transition-state theory on r2SCAN+rVV10 predicts that the reaction [C4H9S]* + Hf(NMe2)4 → NMe2* + [C4H9S]Hf(NMe2)3 (Hf(NMe2)4 = tetrakis(dimethylamido)hafnium) at a full inhibitor layer of butanethiol (bound by BuSH → C4H9S* + H*; 0.7 per nm²) on dried amorphous SiO2, with strained, exposed Si and 1.4 free OH per nm² (1.45 nm² cell, gas at 10 Pa) (remark: not checked against measurements; an unconfirmed saddle; one patch of a glass that a learned potential made; the slab has a lower form; with estimated vibrations) has a log10 of the first-order pre-exponential factor for reaction of the adsorbed species in s⁻¹ at 250 °C of 13.1 and a log10(k/s⁻¹) from the adsorbed state at 250 °C of -3.5.
transition-state theory on r2SCAN+rVV10 gives the reaction [C2F3O2]* + Ru(tmm)(CO)3 → [C2F3O2]Ru(tmm)(CO)2* + CO (Ru(tmm)(CO)3 = tricarbonyl(trimethylenemethane)ruthenium) at a full inhibitor layer of CF3COOH (bound by CF3COOH → C2O2F3* + ½ H2; 5.6 per nm²) on pristine TiN(100) (1.78 nm² cell, gas at 10 Pa) (remark: not checked against measurements; from a constrained structure, not a true saddle; its electronic state is in doubt; with estimated vibrations) a log10 of the first-order pre-exponential factor for reaction of the adsorbed species in s⁻¹ at 250 °C of 11.3 and a log10(k/s⁻¹) from the adsorbed state at 250 °C of -62.4.